1. Si diffusion along the Σ3 (110) twist grain boundary in bcc W: r2SCAN (remark: this method missed its lab check) migration barrier of the pair of substitutional Si and a vacancy on W sites (along [1-12]) 1.97 eV, migration barrier of the pair of substitutional Si and a vacancy on W sites (along [1-1-1]) 1.91 eV